Calculated properties

Within BEEF-vdW, Sb$_{Se}$ in P$_2$Se (P2$_1$/m) (1/8 substitution) (remark: doubtful: the moment doesn't fit the electron count, so bands are partly filled on this k-mesh) is found to have a net spin moment of the cell of 0.702 μB and a largest spin moment on one atom of 0.145 μB.
Within mBJ, Ta substituting for Zr in MgZrIrAl (F-43m) (1 in 8) (remark: doubtful) is found to have a net spin moment of the cell of 0.285 μB and a largest spin moment on one atom of 0.020 μB.